Within r²SCAN with HSE06 band edges, Bi vacancy in Bi2W2O9 (Pbcn) (remark: further charges may be stable) is found to have a unpaired electrons (charge +3) of 0.00, a unpaired electrons (charge +2) of 1, a unpaired electrons (charge +1) of 2 and a unpaired electrons (charge -3) of 0.00.
Within r2SCAN, a (10-11)-oriented surface of CoRu<sub>3</sub>Y<sub>2</sub> (R-3m) (top layer half a plane of Ru, then Y) is found to have an outer atoms move out from slab middle (Ru) of -0.33 Å.
A randomly substituted solid solution of Ta<sub>5</sub>Si<sub>0.75</sub>Ga<sub>2.25</sub> (I4/mcm) was studied in r2SCAN, where its mixing energy equals -14.2 meV/atom, its interaction parameter equals -0.202 eV per shared site, its density equals 13.69 g/cm³ and its volume above Vegard's law equals 0.0 %.
Zn at the Ga position in CuGaMg<sub>2</sub>Se<sub>4</sub> (I-42m) (at the defect's most favorable μ limit) was studied in r²SCAN with HSE06 band edges (remark: further charges may be stable), where its formation energy with Fermi level in mid gap equals 0.25 eV.